Simulation summary

rhombohedral BaSn₂V₂O₈ (space group R3̄m, rhombohedral)
functional: r2SCAN meta-GGA
formation energy: -2.4 eV per atom